Calculated properties

| Compound | Space group | System | Functional | Remark | Result | lab value |
|---|---|---|---|---|---|---|
| CdCN2 | R-3m | -0.75% uniaxial strain along [11-20] | HISS | - | theoretical Eg (direct) 4.340 eV | - |
| rocksalt indium nitride | Fm-3m, #225 | ε = +3% along [110], all other strain components zero | GFN1-xTB (tight binding) | - | E_strained − E_unstrained 8.490 meV per atom; uniaxial stress (+ tensile, − compressive) 5.766 GPa | - |
| orthorhombic zirconium monosilicide (ZrSi) | Cmcm, #63 | - | DFT-HSE06 | doubtful: it includes the strain energy of another functional's geometry | ΔHf -0.6 eV atom⁻¹ | ZrSi (phase not stated): formation enthalpy = -35.4 kcal/mol (298 K) |
| rhombohedral MoMgCl6 | R-3, #148 | - | DFT-HSE06 | - | volume per atom 23 Å³ per atom | - |
| In4Al2NSb5 | Pm | - | r²SCAN+SOC | doubtful: it includes the strain energy of another functional's geometry | ΔHf -0.1 eV atom⁻¹ | - |
| rhombohedral NiCrF6 | R-3, #148 | - | DFT-PBEsol | - | lowest zone-centre optic mode frequency (negative when imaginary) 135.5 cm-1 | - |
| orthorhombic Ca4SeTe3 | Cmmm, #65 | +1.5% uniaxial strain parallel to [010] | DFT-PBEsol | - | lowest zone-centre optic mode frequency (negative when imaginary) 59.09 cm-1; average electronic part of the relative permittivity 6.628; directionally averaged long-wavelength refractive index 2.575 | - |
| rhombohedral TiZrZn2O6 | R3, #146 | - | rigid-ion Morse (force field) | - | bulk modulus 196 GPa | - |
| triclinic Sr3BaN4Cl2 | P1, #1 | - | DFT-r2SCAN | - | density of electronic states g(E) within roughly 0.4 eV on either side of the Fermi level 0.388 states/eV per atom; maximum phonon frequency at Γ (simulation cell) 1270 cm-1; excess enthalpy over a mechanical mixture of C2/c Sr2N2Cl and C2/c Ba2N2Cl 8.203 meV per atom | - |
| monoclinic ZnAg2SiO4 | Pc, #7 | (001) in-plane biaxial strain of -3% | DFT-PBEsol | - | lowest zone-centre optic mode frequency (negative when imaginary) 37.84 cm-1 | - |
| Ti3WZn2 | P4/mmm | on the lattice of Ti3WAl2 | BLYP | - | theoretical energy gap 0.0 eV | - |
| monoclinic HgZn2CdSeTe3 | Cm, #8 | (001) in-plane biaxial strain of -1% | r²SCAN+D3(BJ) | - | E_strained − E_unstrained 0.996 meV per atom; mean in-plane normal stress in the tension-positive convention -0.540 GPa | - |
| rhombohedral barium titanate | - | -0.8% uniaxial strain parallel to [1-100] | rigid-ion Morse (force field) | doubtful | E_strained − E_unstrained 0.668 meV per atom; uniaxial stress (+ tensile, − compressive) -2.027 GPa | - |
| tetragonal cadmium diarsenide (CdAs2) | I4122, #98 | - | PET-OMAD-S (machine-learned potential) | without LO-TO splitting | top zone-centre optical mode 246 cm-1 | - |
| cubic GaPt4Ba | F-43m, #216 | - | DFT (LDA) | - | volume per atom 18 Å³ per atom | - |
| tetragonal Al2Ag2La | I4/mmm, #139 | +3% uniaxial strain parallel to [110] | DFT-HSE06 | - | density of electronic states g(E) within roughly 0.2 eV on either side of the Fermi level 0.437 states/eV per atom; E_strained − E_unstrained 4.573 meV per atom; uniaxial stress (+ tensile, − compressive) 2.119 GPa | - |
| monoclinic ZnN6 | P21/c, #14 | - | HSE12s | - | theoretical Eg (direct) 5.477 eV | - |
| Mg3Zn2CdCl6 | C2/m | - | DFT-HSE06 | doubtful: the cell and its end members may not have kept one structure | excess enthalpy over a mechanical mixture of R-3m MgCdCl2 and R-3m MgZnCl2 -1.733 meV per atom | - |
| Cd2Zn2SeTe3 | R3m | - | TASK | - | direction-averaged hole mass mh (harmonic mean) 0.345 m0 | - |
| monoclinic VNbSc2O7 | Cm, #8 | - | SOGGA | - | volume per atom 13 Å³ per atom | - |
| orthorhombic InZr4Sc | Cmmm, #65 | - | DFT-HSE06 | - | volume per atom 23 Å³ per atom | - |
| tetragonal InPd5Se | P4/mmm, #123 | - | PET-MAD-S 1.6 (machine-learned potential) | - | volume per atom 17 Å³ per atom | - |
| theta-manganese mononitride | I4/mmm, #139 | +3% uniaxial strain parallel to [110] | DFT-r2SCAN | - | volume per atom 9 Å³ per atom | - |
| MgHg2Zn5Te8 | P3m1 | - | DFT-r2SCAN | - | ΔHf -0.5 eV atom⁻¹ | - |